According to AM05, rhombohedral Pb2Cd3STe4 (R3m, #160) has a computed smallest direct gap of 1.123 eV.
At the DFT-HSE06 level, rhombohedral Ge5SSe3Te (R3m, #160) ((0001) in-plane biaxial strain of +1%) shows a computed smallest direct gap of 0.854 eV, an energy relative to the unstrained cell of 1.426 meV/atom and a mean in-plane stress, positive in tension of 0.971 GPa.
At the HISS level, monoclinic CsSnH2Br (Cm, #8) shows a computed smallest direct gap of 3.168 eV, a hole mass (harmonic mean over directions) of 0.761 m_e, a shear modulus (Hill average) of 3.90 GPa, a Young's modulus (Hill average) of 10.31 GPa, a Poisson's ratio (Hill average) of 0.322 and a longitudinal speed of sound in a polycrystal of 2.003 km/s.
At the HISS+SOC level, hexagonal BaHOI (P63mc, #186) shows a computed smallest direct gap of 4.993 eV.
At the r²SCAN0 level, half-Heusler NaMgP shows a computed smallest direct gap of 3.376 eV.
At the mTASK level, monoclinic ScGe2GaSeS4 (Cm, #8) (constrained to the ScGe2SbSeS4 lattice) shows a computed smallest direct gap of 1.328 eV.
At the DFT-HSE06 level, monoclinic CaZnP (C2/m, #12) (uniaxial strain ε = +1% along [010]) shows a computed smallest direct gap of 1.266 eV, an energy relative to the unstrained cell of 0.532 meV/atom and a uniaxial stress, positive in tension of 0.789 GPa.
According to r²SCAN-L, rhombohedral CdHgZn3Se5 (R3m, #160) (constrained to the CdHgZn3S5 lattice) has a computed smallest direct gap of 0.909 eV.
At the MS0 level, trigonal LuIn2GaN4 (P3m1, #156) shows a computed smallest direct gap of 0.858 eV.
At the AM05 level, monoclinic Cu2SiSe3 (Cc, #9) shows a computed smallest direct gap of 0.359 eV.
According to r²SCAN+D3(BJ), AlBPSb (P3m1) has a computed smallest direct gap of 1.488 eV.
According to DFT (LDA), MgSO4 (Cmcm) (at 7.5 GPa) has a computed smallest direct gap of 6.518 eV.
According to DFT-HSE06, tetragonal HfSiO4 (I41/amd, #141) (+2% equibiaxial strain in (100), other strain components zero) (remark: doubtful: the k-points may have missed a band edge, or a crossing of bands) has a computed smallest direct gap of 7.335 eV.
According to RS-DDH, monoclinic In2Se2S (Cm, #8) has a computed smallest direct gap of 1.749 eV.
At the DSH level, rhombohedral MgZnSSe (R3m, #160) shows a computed smallest direct gap of 3.697 eV.
According to MN15-L, ferroelectric LiNbO3 (R3c) (+2% biaxial strain in the (0001) plane, other dimensions held) has a computed smallest direct gap of 4.266 eV. Experimentally, unstrained LiNbO3 (R3c) has a smallest direct gap of 3.8 eV (single crystal, optical absorption).